| Formula | Space group | Case | Method | Remark | Result |
|---|---|---|---|---|---|
| tetragonal Ti₂Ba₂O₅ | No. 123 | neutral Ba-site vacancy (VBa) (8-fold site), cell size N_atoms = 36 | DFT (LDA) | - | DOS within ~0.4 eV of EF 0.395 states/eV per atom |
| Zr2MoSi6 | C222 | neutral Mo-on-Si antisite (next to 1 Mo, 5 Si and 4 Zr), 36-atom cell | r2SCAN+SOC | - | DOS within ~0.4 eV of EF 0.338 states/eV per atom |
| monoclinic ordered Ge₀.₅Si₅.₅C | No. 8 | - | HISS | - | DOS within ~0.4 eV of EF 0.009 states/eV per atom |
| tetragonal ordered Hf₀.₅Zr₀.₅NbSi | No. 107 | - | HISS | - | DOS within ~0.4 eV of EF 0.379 states/eV per atom |
| cubic CuRhV₆ | No. 200 | neutral Rh-site vacancy (v_Rh), cell size N_atoms = 32 | optB88-vdW | - | DOS within ~0.4 eV of EF 1.216 states/eV per atom |
| rhombohedral PtV₃Hf₂ | No. 166 | neutral Pt-on-Hf antisite (Pt_Hf), cell size N_atoms = 24 | rev-vdW-DF2 | - | DOS within ~0.4 eV of EF 1.068 states/eV per atom |
| YAgAl2 | C2/m | neutral Y vacancy (16-fold site), 36-atom cell | hybrid DFT (HSE06) | - | DOS within ~0.4 eV of EF 0.404 states/eV per atom |
| Nb6FeSn2 | P31m | Ge substituting for Sn, 1 in 6 | r2SCAN+SOC | - | DOS within ~0.4 eV of EF 0.674 states/eV per atom |
| Y2NiN2 | I4/mmm | Co substituting for Ni, 1 in 5 | DFT (r2SCAN) | - | DOS within ~0.4 eV of EF 0.239 states/eV per atom; electron spin polarization in an energy window around EF -24.95 %; net μ_spin per cell 1.393 μ_B; maximum local spin moment 1.659 μ_B |
| cubic ZnMoZrHf | No. 216 | - | HSEsol | - | DOS within ~0.4 eV of EF 0.637 states/eV per atom |
| La2Pd3IrSn4 | C222 | Zn substituting for Pd (4-fold site), 1 in 9 | hybrid DFT (HSE06) | - | DOS within ~0.4 eV of EF 0.443 states/eV per atom |
| trigonal CuZr₆Te₂ | No. 157 | - | SG4 | - | DOS within ~0.4 eV of EF 0.717 states/eV per atom |
| cubic InCo₄S₈ | No. 216 | neutral Co-on-S antisite (CoS) (3-fold site), cell size N_atoms = 26 | DFT-PBEsol | - | DOS within ~0.4 eV of EF 0.664 states/eV per atom; electron spin polarization in an energy window around EF -20.24 %; net μ_spin per cell 2.475 μ_B; maximum local spin moment 1.821 μ_B |
| monoclinic W₃Ta₂S₅Se₅ | No. 8 | - | HSE06+D3(BJ) | - | DOS within ~0.4 eV of EF 0.159 states/eV per atom |
| orthorhombic Zn₈Ag₂Ir | No. 71 | - | OFR2 | - | DOS within ~0.4 eV of EF 0.257 states/eV per atom |
| triclinic PtPdTa₈ | No. 2 | - | revTPSS | - | DOS within ~0.4 eV of EF 0.823 states/eV per atom |
| Mg2Rh5AlB2 | P4/mbm | N substituting for B, 1 in 8 | hybrid DFT (HSE06) | - | DOS within ~0.4 eV of EF 0.194 states/eV per atom |
| cubic Pd₁₂Mo | No. 204 | neutral Pd-site vacancy (VPd), cell size N_atoms = 26 | DFT (r2SCAN) | - | DOS within ~0.4 eV of EF 1.103 states/eV per atom |
| TaSnSe2 | P63/mmc | - | WC | doubtful | DOS within ~0.4 eV of EF 0.395 states/eV per atom |
| triclinic Pd₃Zr₂Te₁₀ | No. 2 | - | rVV10 | doubtful: the average over energy may be far from the value at the Fermi level itself, and can even change the other way | DOS within ~0.4 eV of EF 0.497 states/eV per atom |
| cubic GaNi₄Sc | No. 216 | substitutional Co impurity at the Ni site (CoNi), 1 out of 16 | DFT-PBEsol | - | DOS within ~0.4 eV of EF 0.800 states/eV per atom |
| tetragonal Ru₃NbGe₂ | No. 123 | neutral Ge-on-Nb antisite (GeNb), cell size N_atoms = 24 | HLE17 | - | DOS within ~0.4 eV of EF 0.495 states/eV per atom |
| LaMn2GeSi | I4mm | Mo substituting for Mn, 1 in 10 | hybrid DFT (HSE06) | - | DOS within ~0.4 eV of EF 0.332 states/eV per atom; electron spin polarization in an energy window around EF -16.16 %; net μ_spin per cell 37.91 μ_B; maximum local spin moment 4.279 μ_B |
| FeCo2Ga | Fm-3m | - | DFT-PBEsol | - | DOS within ~0.4 eV of EF 0.486 states/eV per atom; electron spin polarization in an energy window around EF -7.69 %; maximum local spin moment 2.718 μ_B |